DFT results

Crystal & Symmetry & System & Method & Remark & E$_{vac}$ − E$_{CBM}$ [eV] & measured \\
\hline
BGaP$_{2}$ & R3m, #160 & (11-20) facet, 3.5 Å thick film & DFT (LDA) & - & 4.36 & - \\
AgCuS & Cmcm & (100) surface, 3.9 Å film & vdW-DF-C09 & - & 2.80 & - \\
3R-MoS2 & R3m & sheet, 4 layers & DFT (LDA) & doubtful & 4.43 & MoS2 (P63/mmc): electron affinity = 4 eV \\
rutile GeO$_{2}$ & P4$_{2}$/mnm, #136 & (1 0 1) facet, 7.3 Å thick film & HSE06@PBE & - & 4.54 & - \\
InGaNAs & P3m1 & (11-20) surface, 7.5 Å film & DFT (PBE) & - & 4.44 & - \\
Se$_{2}$Sn & I-42d, #122 & (1 1 0) facet, 22.3 Å thick film & PW91 & - & 5.09 & Se2Sn (P-3m1): electron affinity = 5.18 eV (n-type) \\
rhombohedral S$_{2}$W & - & two-dimensional structure, 2 layers thick & rev-vdW-DF2 & doubtful & 4.02 & - \\
InAlPAs & R3m & (11-20) surface, 4.1 Å film & DFT (PBEsol) & - & 3.73 & - \\
ordered In$_{0.5}$Al$_{0.5}$Te & - & two-dimensional structure & optB86b-vdW & doubtful & 3.66 & - \\
lonsdaleite Ge & - & (10-10) facet, H-terminated 6.9 Å slab & hybrid DFT (HSE06) & - & 3.29 & - \\
HfSe$_{6}$Zr$_{2}$ & R-3, #148 & two-dimensional structure, 3 layers thick & DFT (PBE) & - & 5.21 & - \\
GaInSSe & P3m1, #156 & two-dimensional structure, 1L & PBE+D3 & doubtful & 4.59 & - \\
AlIn$_{2}$N$_{5}$Sc$_{2}$ & Imm2, #44 & (0 1 0) facet, 9.2 Å thick film & AM05 & - & 3.02 & - \\
BaO$_{4}$SrTi & I4mm, #107 & (1 0 0) facet, 5.9 Å thick film & DFT (PBE) & - & 1.74 & - \\
ordered Mg$_{0.5}$Zn$_{0.5}$Se & - & thin (11-20)-oriented layer, around 10 angstroms thick, outermost selenium swapped out for tellurium & DFT (PBEsol) & - & 3.53 & - \\
MgCdCl4 & C2/m & sheet, 1 layer & PBE+D3 & - & 3.66 & - \\
ordered Bi$_{2}$S$_{1.5}$Se$_{1.5}$ & - & two-dimensional structure & DFT (LDA) & - & 4.67 & - \\
BiSb & R3m, #160 & (11-20) facet, 11.0 Å thick film & DFT (PBEsol) & - & 4.15 & - \\
Cd5STe4 & R3m & (11-20) surface, 4.6 Å film & DFT (r2SCAN) & - & 3.41 & - \\
Ga3PAs2 & Imm2 & (100) surface, 7.9 Å film & DFT (PBE) & - & 4.02 & - \\
rhombohedral Al$_{4}$C$_{3}$ & - & (11-20) facet, 6.6 Å thick film & B3LYP & - & 2.61 & - \\
wurtzite AsGa & - & (11-20) facet, 8.0 Å thick film & hybrid DFT (HSE06) & - & 3.52 & AsGa (cubic, F-43m): electron affinity = 4.07 eV \\
InSb-I & - & (1 1 0) facet, 14.1 Å thick film & hybrid DFT (HSE06) & - & 3.92 & electron affinity = 4.59 eV (single crystal, (110) face, photoelectric threshold minus gap) \\
Ag$_{2}$GeS$_{3}$ & Cmc2$_{1}$, #36 & (0 1 0) facet, 7.0 Å thick film & DFT (PBEsol) & - & 4.40 & - \\